First-principles data

ordered TiVGe0.5Si0.5 (#99) by LAK (remark: doubtful: it includes the strain energy of another functional's geometry) => formation enthalpy -0.62 eV per atom
CsRbH2Po2 (Amm2) by GGA-PBEsol => mean atomic volume 34.2 Å3/atom
ZrSi2C3 (#44), -3.6% equibiaxial strain in (100) by r²SCAN => mean atomic volume 11.5 Å3/atom
Ta2NbMoS8 (Pmm2) by rVV10 => min. optical phonon freq. at Γ (imag. as negative) 20.09 cm^-1
Zr4CdGa (I422), +2% uniaxial strain along [110], other dimensions held by r²SCAN => min. optical phonon freq. at Γ (imag. as negative) 89.21 cm^-1
RuIr3 (#65) by r²SCAN => room-temperature resistivity 5.9 μΩ cm
ZrV2C (Cmcm) by r²SCAN => density of states within about 0.2 eV of the Fermi energy 0.689 states/eV per atom
ReSi (P213) by r²SCAN => formation enthalpy -0.29 eV per atom [measured: formation enthalpy = -10.2 kcal/mol, or -0.221 eV/atom (cubic)]
Ag2HgGeSe3Te (#8), under an applied pressure of 4 GPa by r²SCAN => a-axis lattice constant 8.485 Å, b-axis lattice constant 8.092 Å, unit-cell parameter c 7.153 Å, calculated density 7.003 g/cm^3, nearest-neighbor distance averaged over all atoms 2.463 Å, distance from silver to the closest atom in its first coordination shell 2.534 Å
AlSiS (#166) by rVV10 (remark: doubtful) => κL along the c axis at 300 K 3.577 W m-1 K-1
hexagonal gallium telluride by r2SCAN+D3(BJ) => min. optical phonon freq. at Γ (imag. as negative) 16.35 cm^-1
YInGa (#156), in the LaInGa lattice by r²SCAN => density of states within about 0.2 eV of the Fermi energy 0.413 states/eV per atom, Fermi velocity averaged over the Fermi surface 6.114 10⁵ m/s
Pb2ZnS3 (#71) by GGA-PBEsol => mean atomic volume 22.3 Å3/atom
ScGa2AlN4 (Amm2), +1.5% uniaxial strain along [100], other dimensions held by GGA-PBEsol => calculated lowest direct bandgap 2.591 eV
La2Co4SbAs3 (Amm2) by DFT-LDA => magnetization M 0.32 μB/atom
ordered BaMg0.5Cd1.5Ge2 (#21) by r²SCAN => mean atomic volume 24.9 Å3/atom